Relaxed structures from a DFT study of Ti substituting for Si at the coincidence interface of Si-terminated NiSi2(111) with O-terminated α-quartz SiO2(0001)

They can include metastable forms and reference structures, such as a clean host or a free molecule. Learned potentials proposed many of the starting structures, and made any amorphous part.

A slab (Ni37O48Si93Ti), relaxed in r2SCAN with the first 33 atoms held:
179
Lattice="9.52 3.2978 0 -7.616 6.5957 0 0 0 39.83" pbc="T T F"
Si -4.753 6.442 14.971
Si -0.022 7.899 14.964
Si -1.244 3.285 15.147
Si 3.394 4.51 15.31
O 3.27 1.289 15.575
O 0.032 6.485 15.743
O -1.68 4.636 15.944
O 0.027 9.118 16.041
O -0.311 2.35 16.1
O 2.839 5.8 16.13
O -5.038 5.407 16.185
O 3.867 3.497 16.533
Si -0.934 5.776 16.896
Si 3.783 1.877 17.036
Si 0.15 2.378 17.685
Si 2.154 5.787 17.652
Si 0.15 8.963 17.681
Si -5.512 5.615 17.757
Si 5.957 5.669 17.897
Ni -1.815 7.686 18.267
Ni 2.075 1.288 18.502
Ni 4.016 4.518 18.508
Ni 0.282 4.607 18.478
Ni 7.779 4.514 18.612
Ni 2.062 7.893 18.561
Ni -3.65 4.499 18.675
Si 0.188 0.184 19.118
Si 5.871 3.309 19.104
Si 3.953 6.721 19.136
Si 2.116 3.443 19.202
Si -1.652 3.479 19.181
Si -3.659 6.703 19.183
Si 0.157 6.785 19.164
O 6.502 5.012 6.497
O -1.652 6.475 6.519
O 3.002 8.058 6.52
O 1.881 3.209 6.593
O 7.272 3.977 7.47
O 2.555 2.161 7.621
O 3.388 6.952 7.63
O -1.046 5.505 7.656
Si 6.284 5.107 8.096
Si -2.117 6.663 8.057
Si 2.558 8.285 8.059
Si 1.562 3.325 8.175
O -3.59 6.284 8.53
O 1.032 8.227 8.508
O 0.142 2.895 8.771
O 4.918 4.628 8.768
O -2.544 2.997 8.95
O -6.204 6.036 9.009
O -1.566 7.868 8.976
O 2.237 4.485 9.077
Si -0.12 8.199 9.631
Si -1.128 3.18 9.726
Si -4.746 6.308 9.65
Si 3.679 4.713 9.793
O -0.961 4.67 10.327
O 2.784 1.158 10.36
O 7.37 3.024 10.396
O 3.722 6.163 10.498
O -4.41 5.137 10.725
O 0.256 7.025 10.682
O -1.155 2.12 10.947
O 3.828 3.551 10.914
Si -0.328 5.704 11.401
Si 3.158 2.212 11.524
Si 4.385 7.225 11.521
Si 7.898 4.008 11.572
O 0.896 5.059 12.248
O 1.781 2.589 12.299
O 9.191 3.365 12.275
O -1.57 6.128 12.332
O 3.174 7.836 12.373
O 4.25 1.547 12.494
O 5.454 6.514 12.501
O 6.703 4.226 12.652
Si 1.129 3.764 13.206
Si 2.355 8.922 13.215
Si -2.46 7.067 13.276
Si 5.92 5.349 13.523
O -0.34 3.456 13.808
O 1.263 8.058 14.028
O -3.473 6.053 14.056
O -6.124 6.485 14.111
O -1.445 7.941 14.193
O 4.627 4.77 14.31
O 2.151 3.993 14.433
O -2.618 2.598 14.68
Si -1.745 7.788 20.621
Si 0.229 4.54 20.741
Si 4.001 4.474 20.738
Si 2.104 1.246 20.753
Si 7.814 4.534 20.818
Si 2.096 7.834 20.787
Si -3.567 4.548 20.857
Ni 5.904 3.389 21.528
Ni 4.017 6.69 21.528
Ni 0.2 0.144 21.585
Ni -1.664 3.432 21.604
Ni 2.107 3.434 21.618
Ni -3.62 6.736 21.598
Ni 0.177 6.744 21.56
Si 0.216 2.327 22.333
Si 4.004 2.321 22.305
Si -5.523 5.61 22.295
Si -1.698 5.642 22.312
Si 2.088 5.64 22.29
Si 5.928 5.611 22.283
Si 0.194 8.929 22.292
Si 5.889 3.425 23.846
Si 0.191 0.133 23.898
Si -1.681 3.44 23.901
Si 2.111 3.424 23.907
Si -3.613 6.7 23.889
Si 0.204 6.745 23.867
Si 4.009 6.712 23.858
Ni 4.006 2.291 24.635
Ni -5.526 5.587 24.642
Ni -1.681 5.638 24.642
Ni 2.103 5.648 24.635
Ni 5.919 5.638 24.622
Ni 0.172 8.946 24.622
Ni 0.209 2.331 24.675
Si 4.011 4.52 25.337
Si 2.098 1.176 25.419
Si -3.595 4.536 25.417
Si 0.231 4.544 25.434
Si 7.796 4.547 25.42
Si -1.7 7.823 25.43
Si 2.071 7.833 25.43
Si 3.985 2.225 26.959
Si 0.203 2.324 26.995
Si -1.624 5.652 26.973
Si 5.808 5.71 27.042
Si 0.145 8.966 26.958
Si -5.525 5.463 27.069
Si 2.218 5.696 27.057
Ni 4.028 4.366 27.568
Ni 2.066 1.141 27.704
Ni 0.269 4.533 27.729
Ni -3.469 4.624 27.694
Ni 7.79 4.567 27.708
Ni 1.942 7.897 27.714
Ni -1.699 7.821 27.751
Si 2.144 3.37 28.441
Si 5.9 3.423 28.503
Si -1.665 3.453 28.5
Ni 3.993 6.697 28.455
Si 0.175 0.126 28.553
Si -3.613 6.748 28.557
Si 0.173 6.709 28.586
Si 3.98 4.705 29.804
Si -3.714 4.484 29.998
Si 7.836 4.477 29.997
Si 2.159 7.763 30.039
Si 2.095 1.204 30.073
Si 0.212 4.526 30.091
Si -1.746 7.849 30.141
Ni 2.185 3.431 30.666
Ni 0.2 0.091 30.849
Ni -1.661 3.355 30.764
Ni 5.904 3.516 30.757
Ni -3.643 6.732 30.849
Ni 0.139 6.689 30.89
Ni 3.945 6.729 30.957
Si -1.817 5.544 31.634
Si 5.897 5.717 31.584
Si 0.39 2.372 31.669
Si -5.505 5.608 31.668
Si 0.177 8.827 31.652
Si 1.94 5.558 31.752
Si 3.959 2.183 32.092
Ni 3.974 4.564 32.091
Ti 7.908 4.544 32.635
Si 5.782 3.311 33.137
Si 2.079 3.444 33.137
Si -2.314 3.687 33.167
Si 4.588 6.965 33.241

A slab (Ni37O48Si93Ti), relaxed in r2SCAN with the first 33 atoms held:
179
Lattice="9.52 3.2978 0 -7.616 6.5957 0 0 0 39.83" pbc="T T F"
Si -4.753 6.442 14.971
Si -0.022 7.899 14.964
Si -1.244 3.285 15.147
Si 3.394 4.51 15.31
O 3.27 1.289 15.575
O 0.032 6.485 15.743
O -1.68 4.636 15.944
O 0.027 9.118 16.041
O -0.311 2.35 16.1
O 2.839 5.8 16.13
O -5.038 5.407 16.185
O 3.867 3.497 16.533
Si -0.934 5.776 16.896
Si 3.783 1.877 17.036
Si 0.15 2.378 17.685
Si 2.154 5.787 17.652
Si 0.15 8.963 17.681
Si -5.512 5.615 17.757
Si 5.957 5.669 17.897
Ni -1.815 7.686 18.267
Ni 2.075 1.288 18.502
Ni 4.016 4.518 18.508
Ni 0.282 4.607 18.478
Ni 7.779 4.514 18.612
Ni 2.062 7.893 18.561
Ni -3.65 4.499 18.675
Si 0.188 0.184 19.118
Si 5.871 3.309 19.104
Si 3.953 6.721 19.136
Si 2.116 3.443 19.202
Si -1.652 3.479 19.181
Si -3.659 6.703 19.183
Si 0.157 6.785 19.164
O 6.505 5.006 6.505
O -1.65 6.469 6.525
O 3.004 8.054 6.527
O 1.881 3.207 6.599
O 7.274 3.972 7.479
O 2.555 2.159 7.627
O 3.39 6.95 7.637
O -1.044 5.5 7.664
Si 6.285 5.102 8.103
Si -2.116 6.658 8.063
Si 2.559 8.282 8.066
Si 1.563 3.322 8.181
O -3.589 6.28 8.535
O 1.033 8.223 8.514
O 0.143 2.892 8.777
O 4.917 4.625 8.773
O -2.544 2.993 8.957
O -6.204 6.034 9.015
O -1.566 7.864 8.98
O 2.236 4.483 9.083
Si -0.12 8.196 9.635
Si -1.128 3.177 9.732
Si -4.745 6.306 9.655
Si 3.678 4.713 9.798
O -0.962 4.667 10.332
O 2.785 1.159 10.362
O 7.368 3.021 10.4
O 3.722 6.164 10.501
O -4.411 5.138 10.733
O 0.256 7.023 10.687
O 3.827 3.552 10.92
O -1.153 2.117 10.953
Si -0.327 5.7 11.405
Si 3.159 2.21 11.527
Si 4.388 7.222 11.525
Si 7.901 4.004 11.575
O 0.899 5.055 12.249
O 1.783 2.584 12.305
O 9.197 3.358 12.27
O -1.566 6.124 12.339
O 3.181 7.828 12.386
O 4.254 1.544 12.493
O 5.461 6.506 12.498
O 6.711 4.219 12.661
Si 1.13 3.761 13.208
Si 2.358 8.918 13.217
Si -2.459 7.065 13.278
Si 5.923 5.345 13.525
O -0.34 3.454 13.808
O 1.263 8.058 14.029
O -3.473 6.051 14.057
O -6.125 6.486 14.113
O -1.446 7.941 14.195
O 4.628 4.769 14.31
O 2.151 3.992 14.435
O -2.62 2.598 14.683
Si -1.744 7.788 20.622
Si 0.23 4.54 20.739
Si 4.004 4.475 20.739
Si 2.106 1.245 20.752
Si 7.816 4.531 20.818
Si 2.1 7.836 20.788
Si -3.564 4.546 20.857
Ni 5.905 3.388 21.532
Ni 4.02 6.692 21.53
Ni 0.204 0.145 21.59
Ni -1.661 3.428 21.602
Ni 2.11 3.434 21.615
Ni -3.619 6.733 21.599
Ni 0.179 6.745 21.555
Si 0.22 2.328 22.335
Si 4.005 2.319 22.305
Si -5.521 5.611 22.301
Si -1.694 5.64 22.305
Si 2.091 5.64 22.286
Si 5.93 5.609 22.285
Si 0.198 8.93 22.291
Si 0.198 0.139 23.903
Si -1.676 3.433 23.899
Si 2.118 3.425 23.902
Si 5.896 3.425 23.851
Si -3.607 6.699 23.89
Si 0.209 6.749 23.861
Si 4.014 6.717 23.861
Ni 4.012 2.289 24.635
Ni -1.672 5.632 24.63
Ni 5.92 5.635 24.625
Ni 2.107 5.651 24.627
Ni 0.184 8.949 24.625
Ni 0.218 2.335 24.68
Ni -5.521 5.594 24.653
Si 4.01 4.519 25.337
Si 2.103 1.182 25.433
Si -3.588 4.537 25.407
Si 0.241 4.547 25.429
Si 7.803 4.551 25.424
Si -1.691 7.817 25.413
Si 2.08 7.831 25.434
Si 3.997 2.224 26.956
Si 0.208 2.319 27
Si -1.618 5.636 26.957
Si 2.219 5.702 27.046
Si 5.806 5.704 27.045
Si 0.162 8.973 26.96
Si -5.524 5.476 27.079
Ni 4.007 4.365 27.567
Ni 2.073 1.158 27.729
Ni 0.28 4.531 27.729
Ni -3.47 4.622 27.676
Ni 7.794 4.571 27.716
Ni -1.678 7.799 27.719
Ni 1.956 7.892 27.725
Si 5.899 3.42 28.445
Si 0.172 0.126 28.544
Si 2.145 3.376 28.493
Si -1.666 3.451 28.49
Si -3.603 6.747 28.536
Ni 4.012 6.693 28.469
Si 0.192 6.718 28.596
Si 3.985 4.696 29.813
Si -3.687 4.493 29.982
Si 0.237 4.547 30.031
Si 2.219 7.733 30.05
Si 2.088 1.233 30.1
Si 7.838 4.478 30.055
Si -1.719 7.838 30.085
Ni 2.141 3.483 30.747
Ni 5.848 3.469 30.664
Ni -1.646 3.407 30.754
Ni -7.424 6.652 30.839
Ni -3.649 6.761 30.828
Ni 0.175 6.706 30.907
Ni 4.057 6.722 30.982
Si 0.268 2.178 31.641
Si -1.862 5.645 31.611
Si 6.053 5.601 31.576
Si 0.13 8.949 31.622
Si -5.486 5.616 31.664
Si 2.104 5.658 31.758
Si 4.118 2.162 32.107
Ni 4.118 4.565 32.128
Ti 0.073 4.407 32.67
Si 6.002 3.252 33.105
Si 2.306 3.4 33.143
Si -2.302 3.698 33.148
Si 4.666 6.872 33.248

A slab (Ni37O48Si93Ti), relaxed in r2SCAN with the first 33 atoms held:
179
Lattice="9.52 3.2978 0 -7.616 6.5957 0 0 0 39.83" pbc="T T F"
Si -4.753 6.442 14.971
Si -0.022 7.899 14.964
Si -1.244 3.285 15.147
Si 3.394 4.51 15.31
O 3.27 1.289 15.575
O 0.032 6.485 15.743
O -1.68 4.636 15.944
O 0.027 9.118 16.041
O -0.311 2.35 16.1
O 2.839 5.8 16.13
O -5.038 5.407 16.185
O 3.867 3.497 16.533
Si -0.934 5.776 16.896
Si 3.783 1.877 17.036
Si 0.15 2.378 17.685
Si 2.154 5.787 17.652
Si 0.15 8.963 17.681
Si -5.512 5.615 17.757
Si 5.957 5.669 17.897
Ni -1.815 7.686 18.267
Ni 2.075 1.288 18.502
Ni 4.016 4.518 18.508
Ni 0.282 4.607 18.478
Ni 7.779 4.514 18.612
Ni 2.062 7.893 18.561
Ni -3.65 4.499 18.675
Si 0.188 0.184 19.118
Si 5.871 3.309 19.104
Si 3.953 6.721 19.136
Si 2.116 3.443 19.202
Si -1.652 3.479 19.181
Si -3.659 6.703 19.183
Si 0.157 6.785 19.164
O 6.503 5.01 6.493
O -1.648 6.483 6.515
O 3 8.054 6.515
O 1.889 3.21 6.591
O 7.274 3.979 7.47
O 2.559 2.164 7.623
O 3.389 6.949 7.626
O -1.041 5.511 7.651
Si 6.285 5.11 8.092
Si -2.113 6.669 8.054
Si 2.561 8.284 8.055
Si 1.565 3.329 8.172
O -3.585 6.289 8.527
O 1.036 8.227 8.508
O 0.143 2.902 8.763
O 4.919 4.632 8.766
O -2.543 3.003 8.942
O -6.199 6.036 9
O -1.562 7.873 8.974
O 2.238 4.489 9.074
Si -4.743 6.308 9.645
Si -0.116 8.201 9.63
Si -1.128 3.186 9.719
Si 3.68 4.714 9.791
O -0.962 4.675 10.322
O 2.782 1.155 10.362
O 7.376 3.025 10.396
O 3.723 6.16 10.502
O -4.407 5.134 10.716
O 0.257 7.026 10.681
O -1.154 2.125 10.939
O 3.828 3.548 10.907
Si -0.328 5.706 11.399
Si 3.158 2.211 11.521
Si 4.379 7.232 11.518
Si 7.893 4.018 11.569
O 0.894 5.059 12.246
O 1.782 2.59 12.298
O 9.179 3.384 12.293
O -1.571 6.13 12.329
O 3.16 7.856 12.35
O 4.252 1.548 12.492
O 5.439 6.531 12.515
O 6.688 4.241 12.637
Si 1.129 3.765 13.205
Si 2.349 8.93 13.214
Si -2.46 7.068 13.274
Si 5.914 5.358 13.522
O -0.339 3.456 13.808
O 1.264 8.057 14.029
O -3.473 6.054 14.056
O -6.123 6.483 14.111
O -1.444 7.942 14.191
O 4.628 4.771 14.312
O 2.152 3.995 14.431
O -2.617 2.598 14.677
Si -1.746 7.787 20.62
Si 0.227 4.538 20.741
Si 4 4.475 20.739
Si 2.104 1.244 20.753
Si 7.815 4.532 20.819
Si 2.093 7.836 20.788
Si -3.57 4.548 20.857
Ni 5.904 3.387 21.526
Ni 4.012 6.692 21.529
Ni 0.201 0.145 21.591
Ni -1.666 3.429 21.603
Ni 2.106 3.431 21.615
Ni -3.619 6.735 21.6
Ni 0.173 6.744 21.561
Si 0.215 2.329 22.337
Si 4.003 2.321 22.306
Si -5.521 5.611 22.299
Si -1.699 5.638 22.314
Si 2.084 5.637 22.288
Si 5.925 5.608 22.28
Si 0.194 8.93 22.292
Si 5.892 3.422 23.846
Si 0.194 0.135 23.903
Si -1.685 3.433 23.899
Si 2.112 3.417 23.904
Si -3.61 6.698 23.892
Si 0.198 6.743 23.869
Si 4.001 6.71 23.858
Ni 4.011 2.29 24.637
Ni -5.52 5.589 24.649
Ni -1.683 5.627 24.648
Ni 2.091 5.637 24.632
Ni 5.907 5.63 24.614
Ni 0.177 8.95 24.625
Ni 0.209 2.333 24.68
Si 4.002 4.519 25.34
Si 2.1 1.182 25.42
Si -3.596 4.523 25.415
Si 7.79 4.554 25.425
Si -1.695 7.815 25.422
Si 2.076 7.825 25.409
Si 0.225 4.538 25.457
Si 3.995 2.222 26.96
Si 0.198 2.328 27.005
Si -1.634 5.636 26.98
Si 5.796 5.687 27.032
Si 0.158 8.974 26.962
Si -5.519 5.461 27.071
Si 2.198 5.681 27.05
Ni 3.996 4.358 27.574
Ni 2.074 1.152 27.708
Ni -3.472 4.589 27.695
Ni 7.784 4.581 27.716
Ni -1.675 7.809 27.735
Ni 1.961 7.878 27.679
Ni 0.244 4.533 27.771
Si 0.163 0.116 28.506
Si 2.117 3.374 28.481
Si 5.899 3.427 28.463
Si -3.6 6.731 28.498
Ni 4.002 6.689 28.501
Si -1.672 3.444 28.56
Si 0.203 6.713 28.595
Si 3.972 4.661 29.823
Si -3.765 4.46 30.005
Si 2.209 7.75 30.003
Si 2.109 1.199 30.062
Si 7.846 4.487 30.051
Si -1.69 7.825 30.108
Si 0.186 4.537 30.153
Ni 2.1 3.438 30.729
Ni 5.891 3.445 30.699
Ni 0.231 0.083 30.777
Ni -3.619 6.702 30.759
Ni -1.718 3.388 30.877
Ni 0.221 6.722 30.895
Ni 3.94 6.658 30.987
Si -1.724 5.667 31.588
Si 0.188 8.944 31.607
Si 0.306 2.235 31.682
Si 3.921 2.193 31.651
Si -5.492 5.609 31.705
Si 5.955 5.647 31.664
Si 2.009 5.566 31.955
Ni 4.117 4.377 32.131
Si 6.324 3.645 33.136
Si -1.549 2.246 33.172
Si 2.129 3.439 33.173
Si -2.717 4.239 33.191
Ti 4.276 6.839 33.261

A slab (Ni37O48Si93Ti), relaxed in r2SCAN with the first 33 atoms held:
179
Lattice="9.52 3.2978 0 -7.616 6.5957 0 0 0 39.83" pbc="T T F"
Si -4.753 6.442 14.971
Si -0.022 7.899 14.964
Si -1.244 3.285 15.147
Si 3.394 4.51 15.31
O 3.27 1.289 15.575
O 0.032 6.485 15.743
O -1.68 4.636 15.944
O 0.027 9.118 16.041
O -0.311 2.35 16.1
O 2.839 5.8 16.13
O -5.038 5.407 16.185
O 3.867 3.497 16.533
Si -0.934 5.776 16.896
Si 3.783 1.877 17.036
Si 0.15 2.378 17.685
Si 2.154 5.787 17.652
Si 0.15 8.963 17.681
Si -5.512 5.615 17.757
Si 5.957 5.669 17.897
Ni -1.815 7.686 18.267
Ni 2.075 1.288 18.502
Ni 4.016 4.518 18.508
Ni 0.282 4.607 18.478
Ni 7.779 4.514 18.612
Ni 2.062 7.893 18.561
Ni -3.65 4.499 18.675
Si 0.188 0.184 19.118
Si 5.871 3.309 19.104
Si 3.953 6.721 19.136
Si 2.116 3.443 19.202
Si -1.652 3.479 19.181
Si -3.659 6.703 19.183
Si 0.157 6.785 19.164
O 6.503 5.009 6.498
O -1.658 6.464 6.519
O 2.999 8.06 6.52
O 1.875 3.207 6.591
O 7.268 3.97 7.472
O 2.55 2.158 7.616
O 3.388 6.955 7.629
O -1.051 5.497 7.659
Si 6.281 5.101 8.096
Si -2.122 6.655 8.057
Si 2.555 8.285 8.059
Si 1.558 3.321 8.172
O -3.595 6.276 8.532
O 1.029 8.222 8.507
O 0.139 2.889 8.769
O 4.911 4.624 8.764
O -2.547 2.988 8.955
O -6.21 6.037 9.011
O -1.57 7.863 8.972
O 2.232 4.481 9.075
Si -0.124 8.193 9.628
Si -1.13 3.171 9.728
Si -4.751 6.306 9.652
Si 3.673 4.712 9.79
O -0.965 4.66 10.329
O 2.784 1.16 10.356
O 7.363 3.017 10.396
O 3.716 6.165 10.491
O -4.42 5.138 10.732
O 0.251 7.017 10.678
O -1.152 2.109 10.948
O 3.823 3.554 10.914
Si -0.33 5.696 11.4
Si 3.158 2.21 11.522
Si 4.388 7.215 11.522
Si 7.905 3.995 11.571
O 0.897 5.052 12.243
O 1.784 2.582 12.304
O 9.206 3.343 12.252
O -1.568 6.121 12.335
O 3.188 7.812 12.4
O 4.256 1.544 12.486
O 5.467 6.49 12.481
O 6.722 4.21 12.666
Si 1.131 3.761 13.206
Si 2.362 8.913 13.215
Si -2.459 7.065 13.274
Si 5.927 5.338 13.521
O -0.339 3.454 13.808
O 1.261 8.06 14.028
O -3.474 6.053 14.055
O -6.125 6.486 14.111
O -1.445 7.939 14.192
O 4.629 4.769 14.31
O 2.152 3.994 14.432
O -2.619 2.6 14.678
Si -1.744 7.788 20.622
Si 0.226 4.54 20.739
Si 4.001 4.476 20.738
Si 2.104 1.246 20.753
Si 7.813 4.534 20.818
Si 2.094 7.834 20.788
Si -3.57 4.551 20.857
Ni 5.905 3.388 21.529
Ni 4.014 6.693 21.532
Ni 0.2 0.144 21.584
Ni -1.667 3.431 21.605
Ni 2.106 3.436 21.612
Ni -3.619 6.74 21.604
Ni 0.175 6.741 21.565
Si 0.217 2.329 22.328
Si 4.002 2.327 22.309
Si -5.522 5.613 22.296
Si -1.701 5.639 22.316
Si 2.087 5.638 22.294
Si 5.925 5.61 22.283
Si 0.195 8.928 22.288
Si 5.893 3.424 23.847
Si 0.197 0.132 23.895
Si -1.685 3.436 23.9
Si 2.11 3.428 23.901
Si -3.61 6.71 23.895
Si 0.2 6.738 23.872
Si 4.005 6.714 23.861
Ni 4.004 2.311 24.64
Ni -5.517 5.595 24.647
Ni 2.099 5.641 24.644
Ni 5.912 5.632 24.623
Ni 0.181 8.94 24.619
Ni 0.214 2.328 24.668
Ni -1.688 5.63 24.654
Si 2.104 1.186 25.425
Si -3.602 4.526 25.423
Si 0.225 4.536 25.436
Si 4.007 4.527 25.367
Si 7.797 4.547 25.401
Si -1.704 7.827 25.41
Si 2.085 7.832 25.414
Si 0.202 2.324 26.988
Si 3.981 2.268 26.96
Si -1.648 5.642 26.98
Si 5.812 5.701 27.039
Si 0.155 8.961 26.951
Si -5.516 5.48 27.08
Si 2.198 5.693 27.058
Ni 4.01 4.415 27.618
Ni 2.079 1.168 27.718
Ni 0.245 4.522 27.74
Ni -3.489 4.595 27.707
Ni 7.786 4.565 27.681
Ni -1.712 7.837 27.714
Ni 1.973 7.889 27.689
Si 0.163 0.135 28.508
Si -1.691 3.432 28.523
Si 2.138 3.397 28.467
Si 5.895 3.445 28.491
Si -3.605 6.723 28.522
Si 0.181 6.723 28.506
Ni 3.991 6.735 28.632
Si 3.994 4.738 29.894
Si 7.807 4.479 29.979
Si 2.219 7.728 30.027
Si 2.125 1.19 30.061
Si -3.715 4.388 30.069
Si 0.2 4.504 30.082
Si -1.707 7.84 30.059
Ni 2.156 3.416 30.717
Ni 5.923 3.448 30.75
Ni 0.212 0.102 30.784
Ni -1.698 3.307 30.8
Ni -3.607 6.688 30.81
Ni 0.157 6.694 30.784
Ni 3.993 6.717 31.186
Si -5.514 5.629 31.548
Si -1.746 5.56 31.534
Si 4.089 2.205 31.622
Si 0.364 2.345 31.551
Si 0.214 8.803 31.577
Si 1.972 5.709 31.741
Ni 3.946 4.363 32.166
Si 5.833 5.837 32.226
Ti 7.988 4.45 32.63
Si 1.909 3.839 33.102
Si 5.793 3.473 33.167
Si -1.928 3.845 33.179
Si 0.059 2.661 33.962

A slab (Ni37O48Si94), relaxed in r2SCAN with the first 33 atoms held:
179
Lattice="9.52 3.2978 0 -7.616 6.5957 0 0 0 39.83" pbc="T T F"
Si -4.753 6.442 14.971
Si -0.022 7.899 14.964
Si -1.244 3.285 15.147
Si 3.394 4.51 15.31
O 3.27 1.289 15.575
O 0.032 6.485 15.743
O -1.68 4.636 15.944
O 0.027 9.118 16.041
O -0.311 2.35 16.1
O 2.839 5.8 16.13
O -5.038 5.407 16.185
O 3.867 3.497 16.533
Si -0.934 5.776 16.896
Si 3.783 1.877 17.036
Si 0.15 2.378 17.685
Si 2.154 5.787 17.652
Si 0.15 8.963 17.681
Si -5.512 5.615 17.757
Si 5.957 5.669 17.897
Ni -1.815 7.686 18.267
Ni 2.075 1.288 18.502
Ni 4.016 4.518 18.508
Ni 0.282 4.607 18.478
Ni 7.779 4.514 18.612
Ni 2.062 7.893 18.561
Ni -3.65 4.499 18.675
Si 0.188 0.184 19.118
Si 5.871 3.309 19.104
Si 3.953 6.721 19.136
Si 2.116 3.443 19.202
Si -1.652 3.479 19.181
Si -3.659 6.703 19.183
Si 0.157 6.785 19.164
O 6.499 5.009 6.499
O -1.657 6.461 6.52
O 3 8.057 6.522
O 1.873 3.205 6.592
O 7.265 3.97 7.471
O 2.548 2.157 7.618
O 3.388 6.952 7.631
O -1.05 5.494 7.661
Si 6.279 5.101 8.097
Si -2.122 6.653 8.058
Si 2.555 8.283 8.061
Si 1.556 3.319 8.174
O -3.595 6.274 8.532
O 1.028 8.221 8.507
O 0.138 2.888 8.772
O 4.91 4.623 8.767
O -2.548 2.987 8.955
O -6.21 6.034 9.012
O -1.57 7.86 8.974
O 2.23 4.48 9.076
Si -0.124 8.191 9.629
Si -1.131 3.17 9.73
Si -4.751 6.304 9.653
Si 3.671 4.712 9.792
O -0.967 4.66 10.331
O 2.784 1.158 10.357
O 7.363 3.015 10.397
O 3.714 6.165 10.493
O -4.419 5.136 10.732
O 0.252 7.015 10.678
O -1.154 2.108 10.95
O 3.821 3.553 10.916
Si -0.329 5.695 11.401
Si 3.158 2.208 11.523
Si 4.388 7.213 11.523
Si 7.905 3.993 11.572
O 0.898 5.05 12.243
O 1.783 2.58 12.305
O 9.207 3.341 12.251
O -1.566 6.122 12.337
O 3.191 7.811 12.403
O 4.257 1.543 12.486
O 5.469 6.487 12.48
O 6.723 4.207 12.669
Si 1.131 3.76 13.206
Si 2.363 8.912 13.216
Si -2.458 7.064 13.275
Si 5.928 5.337 13.521
O -0.339 3.454 13.808
O 1.26 8.06 14.026
O -3.475 6.052 14.054
O -6.126 6.486 14.113
O -1.447 7.939 14.194
O 4.629 4.768 14.31
O 2.152 3.993 14.433
O -2.619 2.6 14.679
Si -1.747 7.79 20.623
Si 0.227 4.541 20.739
Si 3.999 4.478 20.739
Si 2.098 1.25 20.752
Si 7.814 4.537 20.818
Si 2.09 7.843 20.787
Si -3.568 4.555 20.856
Ni 5.905 3.391 21.533
Ni 4.012 6.699 21.522
Ni 0.195 0.15 21.598
Ni -1.665 3.435 21.608
Ni 2.106 3.437 21.62
Ni -3.624 6.744 21.603
Ni 0.172 6.744 21.562
Si 0.215 2.333 22.341
Si 4.002 2.328 22.315
Si -5.526 5.617 22.298
Si -1.705 5.645 22.315
Si 2.087 5.644 22.292
Si 5.921 5.615 22.277
Si 0.193 8.928 22.295
Si 0.185 0.138 23.907
Si -1.686 3.442 23.905
Si 2.11 3.429 23.909
Si 5.893 3.434 23.853
Si -3.62 6.716 23.895
Si 0.194 6.738 23.871
Si 3.997 6.725 23.852
Ni 4.012 2.313 24.647
Ni -5.531 5.599 24.648
Ni 2.099 5.648 24.636
Ni 5.9 5.649 24.611
Ni 0.17 8.934 24.629
Ni 0.211 2.337 24.689
Ni -1.699 5.639 24.65
Si 2.108 1.19 25.423
Si -3.61 4.54 25.422
Si 4.005 4.534 25.361
Si 7.782 4.549 25.387
Si 0.22 4.554 25.435
Si -1.709 7.822 25.442
Si 2.076 7.831 25.427
Si 0.201 2.332 27.007
Si 3.996 2.254 26.976
Si -1.653 5.648 26.989
Si 5.801 5.716 27.035
Si 0.139 8.956 26.97
Si -5.531 5.486 27.08
Si 2.202 5.701 27.061
Ni 4.016 4.407 27.601
Ni 2.098 1.158 27.709
Ni -3.506 4.614 27.705
Ni 0.248 4.557 27.729
Ni 7.757 4.565 27.651
Ni 1.962 7.887 27.704
Ni -1.71 7.813 27.762
Si 0.145 0.155 28.448
Si 2.128 3.392 28.449
Si -1.691 3.439 28.463
Si 5.889 3.433 28.515
Si -3.606 6.723 28.602
Si 0.189 6.744 28.61
Ni 3.985 6.729 28.598
Si 3.958 4.76 29.857
Si 7.765 4.51 29.998
Si 2.13 1.203 30.071
Si -3.699 4.452 30.079
Si 0.202 4.588 30.084
Si -1.724 7.839 30.149
Si 2.247 7.769 30.064
Ni 0.153 0.17 30.668
Ni -1.68 3.369 30.692
Ni 2.092 3.436 30.678
Ni 5.898 3.493 30.764
Ni -3.627 6.715 30.915
Ni 0.211 6.757 30.919
Ni 4.032 6.771 31.147
Si 0.212 2.327 31.52
Si -1.713 5.549 31.643
Si -5.601 5.691 31.729
Si 2.025 5.63 31.796
Si 0.203 8.978 31.761
Si 5.973 5.672 32.003
Si 4.032 2.147 32.07
Ni 3.994 4.445 32.066
Si 0.203 0.079 33.023
Si 2.092 3.428 33.007
Si -1.732 3.559 33.044
Si 5.937 3.357 33.159
Si 0.186 2.356 33.985
